Task: estimate the DFT (PBEsol) result for CdPtNiZn [I-4m2].
Answer: mean atomic volume 14.3 Å3/atom

Task: estimate the HSE06 hybrid DFT result for SrCaMnSeO6 [I-4] (remark: not the ground state).
Answer: formation energy -1.82 eV/atom

Task: estimate the r2SCAN meta-GGA result for ordered CuGa0.5Al0.5SeS [P1].
Answer: formation energy -0.76 eV/atom

Q: What does r2SCAN meta-GGA give for TaMoSi3C5 [R3m]?
A: The theoretical density is 6.012 g/cm3, the ⟨dNN⟩ is 1.929 Å, the a-axis length is 3.144 Å, the lattice constant c is 40.77 Å and the mean distance d_avg of the 4 nearest atoms from the Ta site is 2.071 Å.

Q: What does DFT (PBEsol) give for NaCu3S2 [P-3m1] (remark: doubtful: two programs disagree under PBEsol)?
A: The softest optical mode frequency at q = 0 (negative if unstable) is 54.61 1/cm.

Q: What does r2SCAN meta-GGA give for infinite-layer LaNiO2 (-2.4% biaxial strain in the (001) plane) (remark: doubtful)?
A: The energy relative to the unstrained structure is 18.53 meV/atom and the mean in-plane normal stress in the tension-positive convention is -9.703 GPa.

Q: What does RPA@r2SCAN give for CrB-type niobium monoboride?
A: The formation energy is -0.84 eV/atom.

Task: estimate the rev-vdW-DF2 result for V5Ni [Cmmm] (at 6 GPa).
Answer: DOS within ~0.2 eV of EF 1.206 states/eV per atom

Task: estimate the DFT (PBEsol) result for Fe3GaSi2 [P6/mmm] (-1.6% biaxial strain in the (0001) plane).
Answer: DOS within ~0.4 eV of EF 0.489 states/eV per atom, highest Γ-point phonon frequency of the simulation cell 490.4 1/cm, highest spin moment of any atom 1.501 μ_B, energy relative to the unstrained structure 9.185 meV/atom and mean in-plane normal stress in the tension-positive convention -7.433 GPa

Task: estimate the r2SCAN meta-GGA result for TaHf2AlB8 [P6/mmm].
Answer: ρab (phonon-limited, 300 K) 12.47 μΩ-cm, phonon contribution to the c-axis resistivity at 300 K 18.26 μΩ-cm, electron-phonon interaction constant lambda 0.351 and electronic mean free path ℓ at 300 K 12.88 nm

Q: What does DFT-LDA give for Zr2TiNi [P4/mmm]?
A: The calculated E_gap is 0.00 eV.

In the lab, Y2O3 (Ia-3) at ambient pressure shows a static permittivity of 15 (approximate value).
Task: estimate the r2SCAN meta-GGA result for Y2O3 (yttrium oxide) [Pbcn] (at 10 GPa).
Answer: εs 16.8

Task: estimate the DFT (PBEsol) result for ordered Ba0.5Sr0.25Ca0.25S [P2/m] (+2.25% uniaxial strain along [100], other dimensions held).
Answer: calculated lowest direct bandgap 2.042 eV

Q: What does r2SCAN meta-GGA give for Zr2GaN [R-3m]?
A: The formation energy is -1.24 eV/atom.

Task: estimate the r2SCAN meta-GGA result for ordered Ca2Se0.5S2.5 [Cm] (on the lattice of Ba4SeS5).
Answer: softest optical mode frequency at q = 0 (negative if unstable) -58.27 1/cm and n_avg (long-wavelength limit, mean over directions) 2.261

Q: What does DFT (PBEsol) give for Hf3TaCN3 [Immm]?
A: The resistivity ρ at 300 K is 16.4 μΩ-cm.